Q: What does r²SCAN+rVV10 give for the ZrSiO4(100) [I41/amd]/CdS(10-10) [P63mc] interface?
A: The interface separation energy is 0.42 J/m², the minimum atom–atom distance between film and substrate is 2.29 Å and the dipole-induced potential shift at the interface is -1.05 eV.

Task: estimate the r²SCAN+rVV10 result for Pbam PbZrO3(001), distorted by relaxation, on Fm-3m Ag(100) (remark: this method missed its lab check).
Answer: bulk static ε_r of the film material along the surface normal 89.1 and clamped-ion bulk permittivity of the film material in the film thickness direction 5.72

Q: What does r²SCAN+rVV10 with HSE06 band edges give for a GaAs(110) [F-43m]/InGaAs2(100) [P-4m2] [zincblende (110)] stack (remark: not checked against measurements)?
A: The VBO (GaAs relative to InGaAs2) is -0.13 eV and the CBO (GaAs relative to InGaAs2) is 0.62 eV.

Q: What does r²SCAN+rVV10 with HSE06 band edges give for a TaB2(0001) [P6/mmm] contact to In6WO12(0001) [R-3] (remark: this method failed a lab check: a barrier's change between two metals on one substrate)?
A: The Schottky barrier Φ_n is 0.20 eV and the Schottky barrier Φ_p is 3.52 eV.

Q: What does r²SCAN+rVV10 with HSE06 band edges give for P21/c LaTaO4(100) on F-43m AlAs(110)?
A: The VBO (LaTaO4 relative to AlAs) is -3.78 eV and the CBO (LaTaO4 relative to AlAs) is -0.76 eV.

Q: What does r²SCAN+rVV10 give for the Y2C(0001) [R-3m]/GeSe(100) [Pnma] interface (remark: this method failed a lab check: work of separation)?
A: The interface separation energy is 2.08 J/m².

Q: What does r²SCAN+rVV10 give for the Ba3Nb2O8(0001) [R-3m]/Se(10-10) [P3121] interface?
A: The interface separation energy is 0.38 J/m², the minimum atom–atom distance between film and substrate is 2.64 Å and the dipole-induced potential shift at the interface is -1.23 eV.

Task: estimate the r²SCAN+rVV10 result for the NdSe(100) [Fm-3m]/InN(11-20) [P63mc] interface (remark: this method failed a lab check: work of separation).
Answer: interface separation energy 2.00 J/m²

Q: What does r²SCAN+rVV10 with HSE06 band edges give for a HfO2(101) [P42/nmc]/RbHoO2(0001) [R-3m] stack (remark: 4f levels left out)?
A: The VBO (HfO2 relative to RbHoO2) is -4.79 eV and the CBO (HfO2 relative to RbHoO2) is -3.55 eV.

Task: estimate the r2SCAN result for the Si-on-Si0.75Ge0.25(001) heterojunction with Ga incorporated on an interfacial Ge or Si lattice site (1.66×10¹⁴ cm⁻²) (remark: the alloy is an ordered stand-in).
Answer: substitutional impurity energy on the silicon site in the bulk region of Si0.75Ge0.25, referenced to the principal interface site 0.00 eV, substitutional impurity energy on the germanium site in the bulk region of Si0.75Ge0.25, referenced to the principal interface site 0.02 eV, energy at the Si site in the sixth atomic layer of Si0.75Ge0.25 relative to the main interface site -0.02 eV, solute energy measured from the principal interface site (substitutional for Ge, third Si0.75Ge0.25 atomic plane) 0.03 eV, solute energy measured from the principal interface site (substitutional for Si, third Si0.75Ge0.25 atomic plane) 0.00 eV and energy at the Si site in the second atomic layer of Si0.75Ge0.25 relative to the main interface site 0.01 eV

Task: estimate the r2SCAN result for the ZrO2–largely disordered CaRu interface, with 2 O/nm² at the interface (remark: a learned potential made the glass; this method failed its lab check).
Answer: effective work function (EWF) 3.354 eV

Task: estimate the r2SCAN result for the HfO2–crystalline Pd3Mo interface (remark: a learned potential made the glass).
Answer: Φ_m,vac (separated metal slab) 4.756 eV and unrelaxed work of adhesion 1.709 J/m²

Q: What does r²SCAN+rVV10 give for the MoP(10-11) [P-6m2]/BaTiO3(100) [P4mm] interface (remark: this method failed a lab check: work of separation)?
A: The interface separation energy is 1.86 J/m².

Task: estimate the r²SCAN+rVV10 result for the CoSi2(111) [Fm-3m]/Ru5Si3(010) [Pbam] interface.
Answer: interface separation energy 3.61 J/m², minimum atom–atom distance between film and substrate 2.25 Å and Φ(CoSi2) − Φ(Ru5Si3) 0.53 eV

Task: estimate the r²SCAN+rVV10 with HSE06 band edges result for an IrSi(010) [Pnma] contact to ZrSe3(001) [P21/m] (remark: this method failed a lab check: a barrier's change between two metals on one substrate).
Answer: Schottky barrier Φ_n 0.04 eV and Schottky barrier Φ_p 0.91 eV

Q: What does r2SCAN give for the YSb/β-Ga2O3(001) interface?
A: The interface energy is -2.37 J/m².